With DFT (r2SCAN), we obtain for Sc₄Sb₂O [I4/mmm, no. 139] an O quadrupolar coupling constant CQ (absolute value) of 2.49 MHz and a highest nuclear quadrupole resonance frequency of oxygen of 0.746 MHz.